Simulation summary

compound & space group & case & method & result \\
\hline
Mg1 O1 & No. 225 & Ag-for-Mg substitution, charge 0, spin 1/2, about D4h symmetry & DD-PBE0 on HSE06 geometries & net unpaired spin on all silver atoms combined 0.53 electrons; net unpaired spin on all magnesium atoms combined 0.00 electrons; net unpaired spin on all oxygen atoms combined 0.47 electrons \\
wurtzite ZnO & P63mc & Ag on Zn's site next to N on O's site, charge +2, spin 1, about Cs symmetry & PBEsol on HSE06 geometries & net unpaired spin on all silver atoms combined 0.17 electrons; net unpaired spin on all nitrogen atoms combined 0.93 electrons; net unpaired spin on all oxygen atoms combined 0.66 electrons; net unpaired spin on all zinc atoms combined 0.23 electrons \\